Cu₀.₂₅Ni₀.₇₅O (No. 225), random substitutional alloy; r²SCAN+U; mean sizes of spin moments in atomic spheres (Ni) 1.65 μB; mean sizes of spin moments in atomic spheres (Cu) 0.60 μB
Bi₁.₇₅Gd₀.₂₅Sn₂O₇ (No. 227), random substitutional alloy; r2SCAN meta-GGA (remark: The cell didn't keep the structure that is given, since the atoms of one kind of site moved 0.34 Å together, so its values are those of a distorted form); mean sizes of spin moments in atomic spheres (Gd) 6.85 μB
LaY₀.₃₇₅V₀.₆₂₅O₃ (No. 62), random substitutional alloy; r²SCAN+U; mean sizes of spin moments in atomic spheres (V) 1.50 μB
MgAl₁.₅V₀.₅O₄ (No. 141), random substitutional alloy; r²SCAN+U; mean sizes of spin moments in atomic spheres (V) 1.53 μB